DFT results

According to r²SCAN, Ga2O3 (C2/m) (β-gallia-type structure, axes b < c < a, β = 104°, in compression along [010], other stresses relaxed) has a compressive load per unit instantaneous area at 0.8% axial shortening of 2.27 GPa, a compressive load per unit instantaneous area at 2% axial shortening of 5.93 GPa, a compressive load per unit instantaneous area at 4% axial shortening of 12.6 GPa, a compressive load per unit instantaneous area at 6% axial shortening of 19.9 GPa, a compressive load per unit instantaneous area at 8% axial shortening of 28.0 GPa and a compressive load per unit instantaneous area at 10% axial shortening of 37.0 GPa.
According to r2SCAN on r2SCAN+rVV10 geometries, reacted AlMe2Cl (split into C2H6Al (on Mo) and Cl (on Mo)) on bare (110)-oriented molybdenum surface (surface coverage 0.89 nm⁻²) (remark: other products may be lower) has an adsorbate-modified work function of 4.37 eV.
According to r²SCAN, ruthenium interstitial in amorphous HfO₂ (+2 charge state, average over supercells) (remark: a learned potential made the glass; a saddle is unconfirmed) has a QTAIM charge of Ru at the transition state of migration of 0.95 e, a total magnetization at the diffusion saddle point of 0 μ_B, a minimum Ru–neighbour separation at the saddle point of the migration path of 1.92 Å and a strain energy of the glass at the transition state of migration of 4.66 eV.
At the LDA level, RP-phase Sr₂HfO₄ (stress-free P42/ncm crystal, undistorted RP cell directions, a no longer than b) (remark: this method missed its lab check) shows a unit cell parameter a of 4.077 Å, a b lattice parameter of 4.077 Å, a c of 12.314 Å and a volume per f.u. of 102.35 Å3.
At the r2SCAN+rVV10 level, a freestanding (100)-oriented monoclinic Hf₀.₅Zr₀.₅O₂ (P21/c) thin film with a thickness of 6 cation layers (Hf and Zr on alternating planes, each surface covered with 4 H₂O per 27 Å² cell) (remark: not checked against measurements; some molecules are loosely bound and turn easily; sensitive to the arrangement of H) shows a mean Bader charge of H2O bound to no cations (at the face with the lower vacuum level) of 0.00 e.
According to r2SCAN+rVV10, the reaction H2(g) + Cl* → H* + HCl(g) (exchange with a surface group; the two bonds swap partners) at a surface Si atom on Si(001)-(2×1)-Cl surface (2.36 nm² surface cell) (remark: not checked against measurements) has a reactant adsorption energy (negative if bound) of -0.03 eV, an energy of the separated products relative to the separated reactants of 0.78 eV, an energy of the adsorbed products relative to the separated reactants, before desorption of 0.64 eV and a desorption energy E_des (gaseous product) of 0.14 eV.
At the RPBE//r2SCAN+rVV10 level, the reaction Si2H6(g) → SiH3* + SiH3* (dissociative adsorption; SiH3 goes to the Si atom and SiH3 to the Ge atom) at two neighbouring rebonded atoms at a step's foot (bare Si and bare Ge) on otherwise H-covered Si(001)-2×1 with rebonded SB steps (4.73 nm² cell) (remark: r2SCAN+rVV10 missed its lab check on barriers) shows an activation barrier from the adsorbed state of 0.48 eV, an apparent barrier referenced to separated reactants of 0.47 eV and a reverse reaction barrier of 2.30 eV.
According to r²SCAN, cubic GaAs (F4̄3m, cubic) (stretched along [111] with all other stress components relaxed to a constant 2 GPa hydrostatic tension, stress and strain in excess of their hydrostatic values) has a lateral strain ε_lat parallel to [11̄0] at 13.8% axial extension of -1.0 %, a lateral strain ε_lat parallel to [11̄0] at 15% axial extension of -1.0 % and a lateral strain ε_lat parallel to [11̄0] at 17.5% axial extension of -0.9 %.